First-principles data

| formula | space group | theory | remark | mean electron mass [electron masses] |
|---|---|---|---|---|
| O₄SiTi | Cmmm | rMS-RPBEl | - | 0.87 |
| Br₂Cl₄Rb₂Ti | I4/mmm | r²SCAN | doubtful | 2.42 |
| B₂BaO₇P₂ | R-3m | PBEsol | - | 1.09 |
| In₂Te₅ | I4/m | r²SCAN | doubtful | 0.32 |
| MnO₂Sr₂Te₂Zn | Cm | PBEsol | - | 1.48 |
| SrCaO2 | I41/amd | TASK | - | 0.56 |
| Ga₂N₇Sc₂Y₃ | R-3m | PBEsol | - | 0.31 |
| ordered Rb₀.₈Na₀.₂H | R-3m | BLYP | doubtful | 0.52 |
| Ca₂FSb | Pmmn | r²SCAN | doubtful | 0.26 |
| ordered ZrS₁.₅Se₀.₅ | C2/m | AK13 | doubtful | 0.67 |
| AgInSe₃SnTe | P1 | PBEsol | - | 0.07 |
| BaH₈PdPtSr | Cm | r²SCAN | - | 0.35 |